[r2SCAN] Ga-Zn-O in the amorphous phase (Ga:Zn at. ratio 1:5), Zn atom (bonded to 3 O at 1.86 to 1.89 Å), no defects, quench #4 (remark: such values missed their lab check; a learned potential made the glass): ⁶⁷Zn quadrupolar coupling constant C_Q = 57.6 MHz, asymmetry η_Q of the quadrupole coupling tensor = 0.16
[LAK on r2SCAN geometries] Ga-Zn-O in the amorphous phase (Ga:Zn at. ratio 1:2), Zn atom (bonded to 4 O; to 3 O without the defect; 3.16 Å from the defect) at interstitial H (charge +1; as a hydroxyl; nearest metals Zn at 2.4 Å, Zn at 2.5 Å, Zn at 2.6 Å, Zn at 3.2 Å and Zn at 3.2 Å) (remark: such values missed their lab check; a learned potential made the glass): ⁶⁷Zn quadrupolar coupling constant C_Q = 31.8 MHz
[r2SCAN] In-Zn-O in the amorphous phase (In:Zn at. ratio 1:2), Zn atom (bonded to 4 O; 3.77 Å from the defect) at interstitial H (charge -1; as H on metal; nearest metals Zn at 1.6 Å, In at 2.2 Å, Zn at 2.4 Å, In at 3.1 Å and Zn at 3.1 Å) (remark: such values missed their lab check; a learned potential made the glass; usually not the lowest form at this charge; the sign means little, as η is near 1): ⁶⁷Zn quadrupolar coupling constant C_Q = 9.0 MHz, asymmetry η_Q of the quadrupole coupling tensor = 0.97
[HSE06 on r2SCAN geometries] Ga-Zn-O in the amorphous phase (Ga:Zn at. ratio 1:1), Zn atom (bonded to 4 O; 2.89 Å from the defect) at interstitial H (charge -1; as a hydroxyl; nearest metals Ga at 2.3 Å, Zn at 2.4 Å, Zn at 2.6 Å, Zn at 2.7 Å and Zn at 2.9 Å) (remark: such values missed their lab check; a learned potential made the glass; metals trap two of the electrons): ⁶⁷Zn quadrupolar coupling constant C_Q = 27.4 MHz